{"formula": "Mg2ZnBN3", "sg": "P6_3/mmc", "xc": "DFT-PBEsol", "incompressibility [GPa]": 117}
{"formula": "Mg3Zn2Se5", "sg": "C2/m", "xc": "DFT-PBEsol", "incompressibility [GPa]": 71}
{"formula": "BaEuIr2Ge6", "sg": "Amm2", "xc": "DFT-PBEsol", "incompressibility [GPa]": 98}
{"formula": "Al6GaSb3As4", "sg": "R3m", "xc": "SevenNet-l3i5 (machine-learned potential)", "incompressibility [GPa]": 57}
{"formula": "CaZnSiTe4", "sg": "I-4", "xc": "DFT-PBEsol", "incompressibility [GPa]": 18}
{"formula": "Zn5STe4", "sg": "I-4m2", "xc": "Stillinger-Weber (force field)", "incompressibility [GPa]": 65}
{"formula": "Mg2BeHgZn2Te4S2", "sg": "P1", "xc": "DFT-PBEsol", "incompressibility [GPa]": 51}
{"formula": "AgHg2GaTe4", "sg": "I-42m", "xc": "DFT (LDA)", "incompressibility [GPa]": 50}
{"formula": "KRbAg2O4", "sg": "Amm2", "xc": "DFT (LDA)", "incompressibility [GPa]": 40}
{"formula": "CdTlSbTe", "sg": "R3m", "xc": "PET-OMat-S (machine-learned potential)", "incompressibility [GPa]": 32}
{"formula": "Ba2PdCuP2", "sg": "P-6m2", "xc": "DFT-HSE06", "incompressibility [GPa]": 65}
{"formula": "ZrHf2B6", "sg": "P6/mmm", "xc": "DFT-PBEsol", "incompressibility [GPa]": 261}
{"formula": "Sc2GaN3", "sg": "Immm", "xc": "PET-OMAD-S (machine-learned potential)", "incompressibility [GPa]": 208}
{"formula": "V10InGa", "sg": "C2/m", "xc": "DFT-HSE06", "incompressibility [GPa]": 183}
{"formula": "Cu3TaS3Te", "sg": "R3m", "xc": "DFT (LDA)", "incompressibility [GPa]": 50}
{"formula": "BaErB2O6", "sg": "R-3", "xc": "SevenNet-0 (machine-learned potential)", "incompressibility [GPa]": 64}